Computed values

ωB97X-D3(BJ) predicts that the reactant complex (RC) for the insertion reaction BCl3 + GeH2 → BCl2GeH2Cl in the gas phase (singlet) has a length of the B–Cl bond that is cleaved in the reaction of 1.94 Å, a Mayer bond order of the reaction's scissile B–Cl bond of 0.84, a r(B–Ge) for the bond made in the reaction of 2.56 Å, a Mayer bond order of the new B–Ge bond made by the reaction of 0.19, a r(Ge–Cl) for the bond made in the reaction of 2.38 Å and a Mayer bond order of the new Ge–Cl bond made by the reaction of 0.56.